monoclinic hafnium dioxide, sodium dopant on a hafnium site (Na_Hf), net spin moment: 2 μB for charge +1, 1 μB for charge 0 by HSE06 (remark: the same atoms are lower as another defect; the host also self-traps holes; from an extrapolated curve; such barriers missed their lab check, and real ones can be far lower) -> classical capture barrier from the configuration-coordinate curves (hole capture at charge 0) 0.10 eV, Marcus capture barrier (hole capture at charge 0) 0.11 eV